Computed values

Task: estimate the r2SCAN result for the (0001) surface of Ni2ZrSi in P63/mmc.
Answer: γ_surf 2.19 J/m2

Task: estimate the r2SCAN result for the (201) surface of DyCoSi in Pnma.
Answer: γ_surf 1.60 J/m2

Task: estimate the r2SCAN result for the (0001) surface of RbNbTe2 in P63/mmc (remark: may be polar).
Answer: γ_surf 0.75 J/m2

Q: What does r2SCAN give for the (110) ScZrN2 surface in P4/nmm?
A: The γ_surf is 1.53 J/m2.

Q: What does r2SCAN give for the (001) SnSiS4 surface in I-4?
A: The γ_surf is 0.59 J/m2.

Task: estimate the r2SCAN result for the (131) Ni3In6Te surface in Fmm2 (spin-unpolarized).
Answer: γ_surf 0.58 J/m2

Task: estimate the r2SCAN result for the (20-21) surface of YHfTaB6 in P-6m2.
Answer: γ_surf 2.84 J/m2

Q: What does r2SCAN give for the (001) Co5Ga4Bi2 surface in C2/m?
A: The γ_surf is 0.10 J/m2.

Q: What does PBEsol give for the (20-21) Sc2AlC MAX phase surface?
A: The γ_surf is 1.22 J/m2.

Task: estimate the r2SCAN result for the (010) Ca24Mg7PtO32 surface in Fmmm.
Answer: γ_surf 0.69 J/m2

Q: What does r2SCAN give for the (011) surface of Cr2P (dichromium phosphide) in P21/m?
A: The γ_surf is 1.16 J/m2.

Q: What does r2SCAN+rVV10 give for the (010) RbTe3 surface in Cmcm?
A: The γ_surf is 0.16 J/m2.

Q: What does r2SCAN+rVV10 give for the (001) CuHgBeAlTe4 surface in I-4?
A: The γ_surf is 0.51 J/m2.

Task: estimate the r2SCAN result for the (21-30) TiTa3N4 surface in P-6m2.
Answer: γ_surf 2.74 J/m2

Q: What does r2SCAN give for the (01-11) Sc3MgCu8 surface in P3m1?
A: The γ_surf is 1.63 J/m2.

Task: estimate the r2SCAN result for the (120) Sc7O6N2 surface in P-1.
Answer: γ_surf 1.27 J/m2